Computed values

At the DFT (r2SCAN) level, rock-salt ZrN (space group Fm-3m) shows a near-Fermi-level density of states (DOS, window half-width ≈ 0.4 eV) of 0.321 states/eV per atom, an arithmetic mean of the Voigt and Reuss shear moduli of 156.6 GPa, a VRH-averaged elastic modulus E of 392.4 GPa, an elastic stiffness coefficient c11 of 558.2 GPa, an elastic stiffness coefficient c12 of 117.5 GPa and an elastic stiffness coefficient c44 of 124.3 GPa. Measurements on it find a shear modulus of 153 GPa (rock salt, average shear modulus), a Young's modulus of 510 GPa (fcc), a C11 of 471 GPa (rock salt), a C12 of 88 GPa (rock salt) and a C44 of 138 GPa (rock salt).
At the DFT (LDA) level, FeRuN4 (space group P2/m) (1 + 1 superlattice) shows a near-Fermi-level density of states (DOS, window half-width ≈ 0.4 eV) of 0.637 states/eV per atom and a highest Γ-point phonon frequency of the simulation cell of 1078 cm⁻¹.